DFT results

- Na3Cd2OsO6 in C2/m: r2SCAN density of states effective mass for electrons 5.6 m0, effective DOS N_c (T = 300 K) 3.3e+20 cm⁻³, CB1–CB2 separation within the CBM spin channel 0.16 eV, effective mass (holes) 3.6 m0, m_h* (DOS) 7.5 m0, N_v at 300 K 5.2e+20 cm⁻³
- OsBa3O7 in #127: r2SCAN density of states effective mass for electrons 2.0 m0, effective DOS N_c (T = 300 K) 7e+19 cm⁻³, energy offset of the second conduction band from the first 0.06 eV, effective mass (holes) 1.6 m0, m_h* (DOS) 5.2 m0, N_v at 300 K 3e+20 cm⁻³
- CaRbGeBr5 in #15: r2SCAN+rVV10 density of states effective mass for electrons 2.7 m0, effective DOS N_c (T = 300 K) 1.1e+20 cm⁻³, energy offset of the second conduction band from the first 0.03 eV, effective mass (holes) 1.3 m0, m_h* (DOS) 3.9 m0, N_v at 300 K 1.9e+20 cm⁻³
- Mg3Nb2O8 in C2/m: r2SCAN density of states effective mass for electrons 4.4 m0, effective DOS N_c (T = 300 K) 2.3e+20 cm⁻³, energy offset of the second conduction band from the first 0.12 eV, effective mass (holes) 3.3 m0, m_h* (DOS) 7.7 m0, N_v at 300 K 5.3e+20 cm⁻³
- Li7OF5 in #63: r2SCAN density of states effective mass for electrons 1.0 m0, effective DOS N_c (T = 300 K) 2.6e+19 cm⁻³, energy offset of the second conduction band from the first 0.00 eV, effective mass (holes) 1.7 m0, m_h* (DOS) 9.6 m0, N_v at 300 K 7.5e+20 cm⁻³
- ZrAgRbCl6 in #163: r2SCAN+rVV10 density of states effective mass for electrons 4.4 m0, effective DOS N_c (T = 300 K) 2.3e+20 cm⁻³, energy offset of the second conduction band from the first 0.00 eV, effective mass (holes) 17 m0, m_h* (DOS) 20 m0, N_v at 300 K 2.3e+21 cm⁻³
- IrAgSr2O6 in #2: r2SCAN density of states effective mass for electrons 4.9 m0, effective DOS N_c (T = 300 K) 2.7e+20 cm⁻³, CB1–CB2 separation within the CBM spin channel 0.02 eV, effective mass (holes) 3.3 m0, m_h* (DOS) 4.9 m0, N_v at 300 K 2.7e+20 cm⁻³
- CdCs2Br4 in #14: r2SCAN+rVV10 density of states effective mass for electrons 0.44 m0, effective DOS N_c (T = 300 K) 7.3e+18 cm⁻³, energy offset of the second conduction band from the first 0.50 eV, effective mass (holes) 2.6 m0, m_h* (DOS) 4.5 m0, N_v at 300 K 2.4e+20 cm⁻³
- Bi5AgBa8 in #82: r2SCAN+rVV10 density of states effective mass for electrons 6.3 m0, effective DOS N_c (T = 300 K) 4e+20 cm⁻³, energy offset of the second conduction band from the first 0.03 eV, effective mass (holes) 1.3 m0, m_h* (DOS) 3.1 m0, N_v at 300 K 1.4e+20 cm⁻³
- AmSrLiTeO6 in #7: r2SCAN density of states effective mass for electrons 6.2 m0, effective DOS N_c (T = 300 K) 3.9e+20 cm⁻³, CB1–CB2 separation within the CBM spin channel 0.00 eV, spin splitting between the conduction band edges 1.90 eV, effective mass (holes) 5.2 m0, m_h* (DOS) 2.9 m0
- GaFeCs2S4 in #5: r2SCAN+rVV10 density of states effective mass for electrons 14 m0, effective DOS N_c (T = 300 K) 1.4e+21 cm⁻³, CB1–CB2 separation within the CBM spin channel 0.09 eV, effective mass (holes) 7.0 m0, m_h* (DOS) 8.0 m0, N_v at 300 K 5.7e+20 cm⁻³
- Bi2CmO4Cl in #123: r2SCAN density of states effective mass for electrons 0.31 m0, effective DOS N_c (T = 300 K) 4.3e+18 cm⁻³, CB1–CB2 separation within the CBM spin channel 2.25 eV, effective mass (holes) 2.1 m0, m_h* (DOS) 3.3 m0, N_v at 300 K 1.5e+20 cm⁻³
- NbAgK2O4 in #82: r2SCAN density of states effective mass for electrons 0.81 m0, effective DOS N_c (T = 300 K) 1.8e+19 cm⁻³, energy offset of the second conduction band from the first 1.84 eV, effective mass (holes) 3.6 m0, m_h* (DOS) 4.5 m0, N_v at 300 K 2.4e+20 cm⁻³
- AgLa2FrS4 in #63: r2SCAN+rVV10 density of states effective mass for electrons 1.1 m0, effective DOS N_c (T = 300 K) 2.9e+19 cm⁻³, energy offset of the second conduction band from the first 0.00 eV, effective mass (holes) 1.8 m0, m_h* (DOS) 2.7 m0, N_v at 300 K 1.1e+20 cm⁻³
- PuBr2Cl2 in #65: r2SCAN+rVV10 density of states effective mass for electrons 4.7 m0, effective DOS N_c (T = 300 K) 2.5e+20 cm⁻³, CB1–CB2 separation within the CBM spin channel 0.00 eV, spin splitting between the conduction band edges 1.29 eV, effective mass (holes) 3.7 m0, m_h* (DOS) 2.7 m0
- Tl2GaTiCl6 in P-1: r2SCAN+U+rVV10 density of states effective mass for electrons 1.7 m0, effective DOS N_c (T = 300 K) 5.5e+19 cm⁻³, CB1–CB2 separation within the CBM spin channel 0.03 eV, spin splitting between the conduction band edges 0.64 eV, effective mass (holes) 4.1 m0, m_h* (DOS) 3.6 m0
- Sn2BF7 in #62: r2SCAN+rVV10 density of states effective mass for electrons 1.2 m0, effective DOS N_c (T = 300 K) 3.4e+19 cm⁻³, energy offset of the second conduction band from the first 0.04 eV, effective mass (holes) 7.8 m0, m_h* (DOS) 9.0 m0, N_v at 300 K 6.8e+20 cm⁻³
- NbAgRb2Se4 in #70: r2SCAN+rVV10 density of states effective mass for electrons 4.8 m0, effective DOS N_c (T = 300 K) 2.7e+20 cm⁻³, energy offset of the second conduction band from the first 0.00 eV, effective mass (holes) 1.4 m0, m_h* (DOS) 2.6 m0, N_v at 300 K 1e+20 cm⁻³
- MnSrPF in #129: r2SCAN density of states effective mass for electrons 6.9 m0, effective DOS N_c (T = 300 K) 4.5e+20 cm⁻³, CB1–CB2 separation within the CBM spin channel 0.00 eV, effective mass (holes) 0.76 m0, m_h* (DOS) 3.4 m0, N_v at 300 K 1.6e+20 cm⁻³
- SnLiCsS2 in #12: r2SCAN+rVV10 density of states effective mass for electrons 0.67 m0, effective DOS N_c (T = 300 K) 1.4e+19 cm⁻³, energy offset of the second conduction band from the first 0.41 eV, effective mass (holes) 1.6 m0, m_h* (DOS) 2.9 m0, N_v at 300 K 1.3e+20 cm⁻³
- MnFeNb4O12 in P21: r2SCAN+U density of states effective mass for electrons 12 m0, effective DOS N_c (T = 300 K) 1e+21 cm⁻³, CB1–CB2 separation within the CBM spin channel 0.00 eV, m_h* (DOS) 19 m0, N_v at 300 K 2.1e+21 cm⁻³, energy separation to the next valence band of the same spin 0.00 eV
- C36H34O2 in #2: r2SCAN+rVV10 density of states effective mass for electrons 3.4 m0, effective DOS N_c (T = 300 K) 1.6e+20 cm⁻³, energy offset of the second conduction band from the first 0.82 eV, effective mass (holes) 7.3 m0, m_h* (DOS) 5.5 m0, N_v at 300 K 3.3e+20 cm⁻³
- ordered Ga0.5Al0.5P in #115: r2SCAN density of states effective mass for electrons 1.1 m0, effective DOS N_c (T = 300 K) 3e+19 cm⁻³, energy offset of the second conduction band from the first 0.00 eV, effective mass (holes) 0.51 m0, m_h* (DOS) 1.4 m0, N_v at 300 K 4.3e+19 cm⁻³
- CaIn2Se4 in I422: r2SCAN+rVV10 density of states effective mass for electrons 0.84 m0, effective DOS N_c (T = 300 K) 1.9e+19 cm⁻³, energy offset of the second conduction band from the first 1.35 eV, effective mass (holes) 0.74 m0, m_h* (DOS) 2.1 m0, N_v at 300 K 7.6e+19 cm⁻³